Simulation summary

Within PET-OMAD-S (machine-learned potential), Be2BaPAs in I4mm is found to have a K0 of 62 GPa.

Hf2SiPTe2 in P-4m2 was studied in rev-vdW-DF2, where its K0 equals 53 GPa.

Within Stillinger-Weber (force field), Zn4SSe2Te in Amm2 is found to have a K0 of 80 GPa.

Within GGA-PBEsol, Sr2Cu2Al in Immm is found to have a K0 of 35 GPa.

Within PET-OMAD-S (machine-learned potential), Y2Sc2AlN5 in Immm is found to have a K0 of 181 GPa.

Within PET-MAD-S 1.6 (machine-learned potential), Zn2CdBe2Te5 in I-4m2 is found to have a K0 of 48 GPa.

RuCuAl2 in Cmmm was studied in MACE-MPA-0 (machine-learned potential), where its K0 equals 170 GPa.

Within PET-OMat-S (machine-learned potential), Ir6WZr in P4/mmm is found to have a K0 of 296 GPa.